Computed values

| compound | system | functional | remark | result |
|---|---|---|---|---|
| interfacial nitrogen interstitial in coincidence-matched CoSi2(111)/3C-SiC(111) with Si termination on both slabs | Γ = 1/1.10 atoms/nm², 9:13 interface supercell, twisted by 13.9°, SiC lattice strained 1.5% and 1.5% | DFT (r2SCAN) | not checked against measurements; an idealized interface, with no sites tried inside the SiC; includes a transfer of charge that parted faces wouldn't have | free-surface segregation energy from its most stable form, which pushes one Co off its site into an interstice, in bulk CoSi2 (negative if bound) (solute on the SiC fracture surface) -2.38 eV |
| interstitial C at the Σ3 (112)[1-10] symmetric tilt grain boundary in fluorite CoSi2 | 1.04 nm² per solute atom | DFT (r2SCAN) | not checked against measurements; it's nearly two separate defects in one place; the fracture surfaces are metastable | free-surface segregation energy from its most stable form, which pushes one Co off its site into an interstice, in bulk CoSi2 (negative if bound) (solute at its most stable site on either fracture surface) -1.85 eV |